First-principles data

At the N12 level, Ta3Te (Pm-3n) shows a DOS within ~0.4 eV of EF of 0.500 states/eV per atom.
At the BLYP level, NiPtCoSi3 (R3m) shows a DOS within ~0.4 eV of EF of 0.478 states/eV per atom.
At the PBEsol+SOC level, FePdNi4 (P-3m1) (1 + 1 superlattice) shows a DOS within ~0.4 eV of EF of 1.358 states/eV per atom, a highest spin moment of any atom of 2.548 μ_B and a maximum on-site orbital magnetic moment (absolute value) of 0.063 μ_B.
At the rev-vdW-DF2 level, GeSe2 (P4_2/nmc) shows a DOS within ~0.4 eV of EF of 0.207 states/eV per atom.
At the TM level, NiCuNb (Pma2) (SL with (m, n) = (2, 2)) shows a DOS within ~0.4 eV of EF of 1.307 states/eV per atom.
At the HSE06 level, MnB2 (P6/mmm) (remark: not the ground state) shows a DOS within ~0.4 eV of EF of 0.247 states/eV per atom, a spin polarization P close to the Fermi level of 49.83 % and a highest spin moment of any atom of 2.999 μ_B. When MnB2 (P6/mmm) is measured, the ordered moment is 2.6 μB (for Mn, 77 K).
At the AM05 level, ZnAu2Ni (P4/mmm) shows a DOS within ~0.4 eV of EF of 0.440 states/eV per atom.
According to GGA-PBEsol, Pt2Cu3Ag3 (R-3m) (1 + 1 superlattice) has a DOS within ~0.4 eV of EF of 0.410 states/eV per atom.
According to MS0, Au2Ir3 (R-3m) has a DOS within ~0.4 eV of EF of 0.994 states/eV per atom.
At the r²SCAN-L level, Ti2Fe4AlGa (P4/mmm) (1 + 1 superlattice) shows a DOS within ~0.4 eV of EF of 0.989 states/eV per atom, a spin polarization P close to the Fermi level of -42.50 % and a highest spin moment of any atom of 0.385 μ_B.
According to GGA-PBEsol, PdCo5 (P-6m2) has a DOS within ~0.4 eV of EF of 0.987 states/eV per atom, a spin polarization P close to the Fermi level of -53.85 % and a highest spin moment of any atom of 1.716 μ_B.
At the r²SCAN level, CaLaTeSe (P4/mmm) (1 + 1 superlattice) shows a DOS within ~0.4 eV of EF of 0.386 states/eV per atom.
According to r²SCAN+rVV10, IrAgBa2S4 (C2/m) (SL with (m, n) = (1, 1)) has a DOS within ~0.4 eV of EF of 0.750 states/eV per atom.
At the LDA level, AlSnGaNi2 (P2/m) (SL with (m, n) = (1, 1)) shows a DOS within ~0.4 eV of EF of 0.261 states/eV per atom.
According to LDA+SOC, B1 InP has a DOS within ~0.4 eV of EF of 0.501 states/eV per atom.
At the rVV10 level, NbTe2 (P-6m2) shows a DOS within ~0.4 eV of EF of 0.814 states/eV per atom.
At the HISS level, Pt2FeW (P4/mmm) shows a DOS within ~0.4 eV of EF of 0.289 states/eV per atom, a spin polarization P close to the Fermi level of -7.90 % and a highest spin moment of any atom of 3.420 μ_B.
According to revTPSS, La2Ni2Sn2SiGe (Amm2) (1 + 1 superlattice) has a DOS within ~0.4 eV of EF of 0.415 states/eV per atom.
At the HSE06 level, rocksalt HgTe (Fm-3m) shows a DOS within ~0.4 eV of EF of 0.448 states/eV per atom.
According to HSE06, L21 AlCo2Ta has a DOS within ~0.4 eV of EF of 0.212 states/eV per atom, a spin polarization P close to the Fermi level of 41.14 %, a VRH shear modulus G of 127.2 GPa, an E_Hill of 314.0 GPa, a C11 of 321.5 GPa and a C12 of 134.5 GPa.
According to LDA (VWN), In3AuPt (P2/m) (SL with (m, n) = (1, 1)) has a DOS within ~0.4 eV of EF of 0.328 states/eV per atom.
At the r²SCAN level, Mo2NbTaC2 (P3m1) shows a DOS within ~0.4 eV of EF of 0.367 states/eV per atom.
According to SCAN+rVV10, Sb3S2 (R-3m) has a DOS within ~0.4 eV of EF of 0.513 states/eV per atom.
At the mTASK level, Bi2AlSr (P4/mmm) shows a DOS within ~0.4 eV of EF of 0.369 states/eV per atom.
At the LDA level, Pd4Si (Cmmm) shows a DOS within ~0.4 eV of EF of 0.486 states/eV per atom.
At the AM05 level, V2TaZrGe2 (P4mm) shows a DOS within ~0.4 eV of EF of 0.510 states/eV per atom.
According to OFR2, In8TeSeS2 (Pmm2) (SL with (m, n) = (1, 1)) (remark: doubtful) has a DOS within ~0.4 eV of EF of 0.268 states/eV per atom.
At the r²SCAN+D3(BJ) level, Nb3TaTiMo2 (R-3m) (2 + 2 superlattice) shows a DOS within ~0.4 eV of EF of 1.000 states/eV per atom.
At the GGA-PBEsol level, RuFeP2 (Imm2) shows a DOS within ~0.4 eV of EF of 0.591 states/eV per atom.
At the PBEsol+SOC level, Ti2FeIr (Fm-3m) shows a DOS within ~0.4 eV of EF of 0.679 states/eV per atom, a highest spin moment of any atom of 1.140 μ_B and a maximum on-site orbital magnetic moment (absolute value) of 0.013 μ_B.
At the HSE12s level, PtCeSi (I4_1md) shows a DOS within ~0.4 eV of EF of 0.789 states/eV per atom.
According to HSE06, InTi3Zr3Hf (P3m1) (SL with (m, n) = (2, 2)) has a DOS within ~0.4 eV of EF of 0.660 states/eV per atom.